{"compound": "C2H16B9N", "space_group": "P21", "method": "r²SCAN+rVV10", "avg. Bader vol. (C) [Å3]": 10.1, "avg. Bader vol. (H) [Å3]": 9.2, "avg. Bader vol. (B) [Å3]": 5.7, "avg. Bader vol. (N) [Å3]": 18.2}
{"compound": "CuMn3Sn2S8", "space_group": "R3m", "method": "DFT (r2SCAN)", "avg. Bader vol. (Cu) [Å3]": 14.3, "avg. Bader vol. (Mn) [Å3]": 10.8, "avg. Bader vol. (Sn) [Å3]": 17.2, "avg. Bader vol. (S) [Å3]": 25.1}